crystal & functional & remark & thermochemical threshold at 0 K [eV] \\
\hline
gas-phase dissociative ionization e⁻ + WCl5(OEt) → WCl5 + OEt⁺ (rearranged) + 2 e⁻ & ωB97M-V//ωB97X-D3(BJ) & not checked against measurements & 8.87 \\
H-loss channel forming SiHI$_2$⁻ in DEA to gaseous SiH$_2$I$_2$ & ωB97M-V//ωB97X-D3(BJ) & not checked against measurements & 0.82 \\